Compound, Space group, Case, Theory, Remark, Result
C₄HfSi₂Ta, P3m1, -, PBEsol, -, lowest optical phonon at the zone centre (negative if imaginary) 51.88 cm⁻¹
CaTe₃Y₂, -, "thin film exposing the (010) face, about 9 Å thick, with Mg for the outermost Ca", HSE06, -, theoretical band gap 0.00 eV
NbTi2Mo2S10, Cm, -, r2SCAN+D3(BJ)-ATM, doubtful: it includes the strain energy of another functional's geometry, energy of formation -1.20 eV/atom
Pd₆SnTe₂, I4mm, -, HSE12s, -, density of states within about 0.2 eV of the Fermi level 0.342 states/eV per atom
Sc2Rh3Ga, P-3m1, "(10-10) surface, 7.6 Å film", PET-OMat-S (machine-learned potential), -, surface energy 1.73 J/m2
AsBi₂Se, R-3m, -, PBEsol, -, volume 26.8 Å³/atom
C15 Co₂Ti, -, "substitutional germanium on the titanium site (Ge_Ti), 1 in 8", r²SCAN, -, lattice constant a 6.676 Å; change in volume per atom 4.515 %
CaGe₂Ru₂Sr, P4mm, "neutral vacancy on the calcium sublattice (V_Ca), 24-atom cell", N12, -, density of states within about 0.4 eV of the Fermi level 0.586 states/eV per atom
CdZn6S7, R3m, "I substituting for S (site 4 of 7), 1 in 21", MACE-MPA-0 (machine-learned potential), -, substitution energy 1.08 eV
DyNbO₄, C2/c, "(010) face, 5.5 Å film", PBEsol, -, surface energy 1.28 J/m2
FePd₂Zn, -, "thin film exposing the (110) face, about 8 Å thick", r²SCAN, -, work function 4.62 eV
Co2Pd, P-62m, "(10-10) surface, 3.9 Å film", r²SCAN, -, density of states within about 0.2 eV of the Fermi level 0.738 states/eV per atom; spin polarisation near the Fermi level -56.05 %; largest spin moment on one atom 2.234 μB